First-principles data

When Ag2InSn (space group P2/m) (1 + 1 superlattice) is calculated with PBE+D3(BJ), the heat of formation is 0.0 eV atom⁻¹.
When HfZrCN (space group P3m1) (4 + 4 superlattice) is calculated with PET-MAD-S 1.6 (machine-learned potential), the heat of formation is -1.4 eV atom⁻¹.